DD-PBE0 gives H_i in a-In-Ga-Zn-O (In:Ga:Zn = 1:3:2) (remark: a learned potential made the glass; not checked against measurements; in r2SCAN it would probably ionise first at some sites) a σ(E$_a$,min) over sites for a single metal-to-metal H hop, q = -1 of 0.35 eV. DD-PBE0 gives interstitial H in amorphous In-Zn oxide (In:Zn = 5:1) (remark: a learned potential made the glass; not checked against measurements) a σ(E$_m$,min) over sites, proton hop to another O, q = +1 of 0.29 eV. HSE gives one H trapped in an O vacancy in amorphous Ga$_2$O$_3$ (remark: a learned potential made the glass; not checked against measurements) a std. dev. over sites of the lowest single-hop barrier, H from metal to hydroxyl, charge +1 of 0.34 eV and a σ(E$_a$,min) over sites for a single metal-to-metal H hop, q = +1 of 0.59 eV. r²SCAN gives V_O defect in amorphous InGaZnO$_4$ (remark: a learned potential made the glass; not checked against measurements) a σ over sites of the lowest single-hop barrier for vacancy migration, charge +2 of 0.27 eV. HISS predicts that interstitial H in amorphous In-Ga oxide (In:Ga = 1:1) (remark: a learned potential made the glass; not checked against measurements; in r2SCAN it would probably ionise first at some sites) has a σ(E$_a$,min) over sites for a single metal-to-metal H hop, q = -1 of 0.33 eV. HISS predicts that V_O in a-In-Ga-Zn-O (In:Ga:Zn = 1:1:2) (remark: a learned potential made the glass; not checked against measurements) has a σ over sites of the lowest single-hop barrier for vacancy migration, charge +2 of 0.30 eV. HSE predicts that an O vacancy in amorphous Ga-Zn oxide (Ga:Zn = 2:1) (remark: a learned potential made the glass; not checked against measurements; in r2SCAN it would probably ionise first at most sites; a larger cell would probably lower r2SCAN's barrier at some sites) has a σ over sites of the lowest single-hop barrier for vacancy migration, charge 0 of 0.59 eV. HSE06 (relaxed in HSE06) gives a V_O filled by two H in amorphous In-Zn-O, In:Zn = 1:2 (remark: a learned potential made the glass; not checked against measurements; a larger cell would probably lower r2SCAN's barrier at some sites) a σ over sites of the lowest single-step E$_a$ (2 M–H → H$_2$, q = 0) of 0.26 eV and a standard deviation across sites of the minimum single-step activation energy for 2 M–H → M–H + OH (M = metal, q = 0) of 0.34 eV.